DFT results

Compound & Symmetry & Case & Method & Remark & Result \\
\hline
amorphous In-Ga-Zn-O (In:Ga:Zn = 2:1:3) & - & H atom (of a hydroxyl; nearest O at 0.985 and 1.70 Å; its O has Ga at 1.89 Å (which has 5 O), Zn at 1.95 Å (4 O)) at interstitial H (charge -1; as a hydroxyl; nearest metals Zn at 2.4 Å, Zn at 2.5 Å, Ga at 2.5 Å, In at 2.8 Å and Ga at 3.0 Å) & HSE06 on r²SCAN geometries & such values missed their lab check, which had only other elements; a learned potential made the glass; metals trap two of the electrons, and in HSE06 such forms are almost never as stable as charge +1; includes a lasting rearrangement of the glass & quadrupole coupling C_Q of ²H 0.226 MHz; field-gradient asymmetry η 0.11 \\
HfO2/SiO2 on strained Si0.5Ge0.5(001) with the in-plane lattice constant of Si & - & Si atom (bonded to 3 O at 1.61 to 1.66 Å and 1 Si at 2.50 Å; 1.2 Å from the defect's centre; 2.5 Å into the amorphous SiO2 from the Si0.5Ge0.5/SiO2 interface at the channel's upper face) at an O vacancy (charge 0; 2.3 Å into the amorphous SiO2 from the Si0.5Ge0.5/SiO2 interface at the channel's upper face) in a stack & r²SCAN ΔSCF on HSE06 geometries & atoms' shifts narrowly missed their lab check; one small model of the interface; the alloy is an ordered stand-in; the frozen core made Si's shifts 12% too large in test molecules & core-level Si 2p binding-energy shift (relative to the same atom without the defect) -0.80 eV \\
Sn(CH3)(NH2)3 + NH3 → Sn(NH2)4 + CH4 TS (protolysis, gas phase) & - & singlet path & ωB97X-D3(BJ) & - & magnitude of the imaginary frequency 1468 cm-1; total Hirshfeld charge on the first reactant's atoms -0.10 e \\
HfO2(-111) (monoclinic, clean surface) & - & ordered monolayer of the phosphonic acid C6H2F5O3P (R-PO(OH)2 → RPO3H* + H*, R = pentafluorophenyl, H* on a surface anion) & BEEF-vdW on rev-vdW-DF2 geometries & this kind of calculation missed its lab check; at one density or more, protons moved, so the layer isn't quite the equation's product & packing density with the lowest energy per molecule (out of 2.29 and 3.44) 2.29 molecules/nm² \\
cubic HfC (hafnium monocarbide) & Fm-3m & C-site Ag, rich limits set by the pure elements or spontaneous vacancies, ignoring other compounds & PBEsol on r²SCAN geometries & not checked against measurements & solution energy (Hf-rich, Ag from bulk Ag) 3.82 eV; solution energy (C-rich, Ag from bulk Ag) 5.04 eV \\
Si2N2O (disilicon dinitride oxide) & - & recoiling N atom, sinoite structure, axes c < b < a, bonded to 3 Si, 200-atom cell at 0 K, kicked along [0.71 -0.33 1], 32° from pointing at a bonded neighbour, on a line that passes 0.9 Å from the Si atom 1.4 Å ahead & r²SCAN molecular dynamics & this method missed its lab check in oxides; from the kinematics of one head-on collision with a free atom & minimum Xe ion energy to give the threshold recoil (for any lasting damage) 81.5 eV; minimum electron energy to give the threshold recoil (for any lasting damage) 157 keV \\
amorphous In-Ga-Zn oxide (In:Ga:Zn = 1:3:6) & - & O vacancy holding one H (charge 0; as H on metal; the missing O was bonded to 4 Zn; nearest metals Zn at 1.8 Å, Zn at 2.2 Å, Zn at 2.8 Å, Zn at 2.9 Å and In at 3.4 Å) & HSE06 & not checked against measurements; a learned potential made the glass; it may ionize in a larger cell & energy relative to the mean of the two neighbouring charge states (positive if this form is never stable) 1.31 eV \\
amorphous Ga-Zn oxide (Ga:Zn = 2:1) & - & O atom (of a hydroxyl; neighbours Ga at 1.88 Å (which has 4 O), Ga at 1.93 Å (5 O); H at 0.973 Å; 0.97 Å from the defect) at interstitial H (charge +1; as a hydroxyl; nearest metals Ga at 2.5 Å, Ga at 2.6 Å, Ga at 2.7 Å, Zn at 2.9 Å and Ga at 2.9 Å) & LAK on r²SCAN geometries & such values missed their lab check; a learned potential made the glass; includes a lasting rearrangement of the glass; the sign means little, as η is near 1 & quadrupole coupling C_Q of ¹⁷O 7.22 MHz; field-gradient asymmetry η 0.91 \\
bare WC(0001), ending in W & - & ordered monolayer of the carboxylic acid C9H18O2 (R-COOH → RCOO* + ½ H2, R = octyl), 4.55 molecules per nm², 1 per cell & optB88-vdW on rev-vdW-DF2 geometries & not checked against measurements; noisy by about 0.05 eV & work function of the uncoated surface 5.07 eV \\
cubic GaAl3P4 & P-43m & P-site Cl, an ordered alloy & DD-RSH-CAM & this charge state isn't settled & distance from the Cl atom to its nearest neighbour, Al (charge +1) 2.46 Å; displacement of the Cl atom from the lattice site (charge +1) 0.18 Å; distance from the Cl atom to its nearest neighbour, Al (charge 0) 2.30 Å; displacement of the Cl atom from the lattice site (charge 0) 0.94 Å \\
InGaZnO4 (amorphous, surface OH: 6.9 nm⁻²) & - & band of the bend of OH bonded to Ga and In (the lower in wavenumber of 2 such; one mode per cell) at the reacting site before the step O-MoO2Cl* + H2O → O-MoO2(OH)* + HCl (earlier: MoO2Cl2 binds at O-H and loses Cl as HCl), 1.2 nm² cell & PBEsol & not checked against measurements; one small patch, and a learned potential made the glass & infrared intensity (per cell, field normal to the surface) 2.9 km/mol \\
a-HfO2 on a-In2O3 & - & O atom (bonded to 2 In at 2.06 to 2.32 Å and 1 Hf at 2.21 Å; 2.3 Å from the defect's centre; 1.2 Å into the amorphous In2O3 from the interface) at an O vacancy with 2 N in place of 2 O beside it (charge +2; 0.6 Å into the amorphous In2O3 from the interface) in a stack & r²SCAN ΔSCF on HSE06 geometries & atoms' shifts narrowly missed their lab check; one small model of the interface; includes a wider rearrangement of the stack & core-level O 1s binding-energy shift (relative to the mean line inside the amorphous In2O3 without the defect) 0.34 eV \\
hydroxylated monoclinic ZrO2(-111), with 4.5 bridging OH per nm² & - & surface O atom (bonded to 3 Zr, and to Zn of the adsorbate; 1.2 Å below the adsorbate-free surface's top heavy atom) beside intact adsorbed ZnEt2, coverage 0.75 per nm² & r²SCAN ΔSCF on r²SCAN+rVV10 geometries & its lab check passed, but had no case like this; a bond of the surface opens & core-level O 1s binding energy (from the vacuum level of the adsorbate-free surface, calibrated to one measured line) 534.37 eV; core-level O 1s binding-energy shift (relative to the substrate's own line) -0.29 eV; initial-state part of the O 1s shift (relative to the substrate's own line) -0.24 eV; final-state (screening) part of the O 1s shift (relative to the substrate's own line) -0.05 eV \\
H3PO4-mediated Mo–O bond scission in the MoO3 model cluster MoO2(OH)-OMoO2OH in water & - & 4 further explicit waters, etchant at 1 mol/L, an alternative to the lowest path found, a path on which the metal first binds the new group & LC-ωPBE-D3(BJ)/SMD//B3LYP-D4 & this method missed its lab check; the metal has fewer neighbors than in many solids, so may react far more easily than its film; the metal may hold too few waters; ωB97M-V's barriers on metals are below measured ones; forms with a further bridge, which can be much lower, were left out & Gibbs energy barrier at 25 °C (largest rise from the reactants or any minimum reached first) 44.6 kJ/mol \\
otherwise unpassivated GaSb(110) surface & - & reaction C2H5* + H* → C2H6(g) (recombinative desorption) at two bonded surface atoms (Ga-C2H5 and Sb-H), 1.58 nm² cell & transition-state theory on RPBE//r²SCAN+rVV10 & r2SCAN+rVV10 missed its lab check on barriers & log10 of the rate constant of crossing the barrier in s⁻¹ (400 °C) 3.7; log10 of the rate constant of crossing the barrier in s⁻¹ (550 °C) 5.4; log10 of the rate constant of crossing the barrier in s⁻¹ (700 °C) 6.5 \\
bare (10-10) face of hexagonal wurtzite ZnO & - & ligand transfer O* + SOF2 → O-SOF* + F*, which hands F to a top Zn atom (originally bonded to 3 O), 1.34 nm² cell & transition-state theory on HSE06-D3(BJ)//r²SCAN+rVV10 & not checked against measurements & log10 of the rate of crossing the barrier in s⁻¹ (from the gas at 1 Torr, per free site, 150 °C) 3.7; log10 of the rate of crossing the barrier in s⁻¹ (from the gas at 1 Torr, per free site, 250 °C) 3.1; log10 of the rate of crossing the barrier in s⁻¹ (from the gas at 1 Torr, per free site, 350 °C) 2.6; log10 of the rate constant of crossing the barrier in s⁻¹ (from the adsorbed state, 150 °C) 5.5; log10 of the rate constant of crossing the barrier in s⁻¹ (from the adsorbed state, 250 °C) 6.7; log10 of the rate constant of crossing the barrier in s⁻¹ (from the adsorbed state, 350 °C) 7.6 \\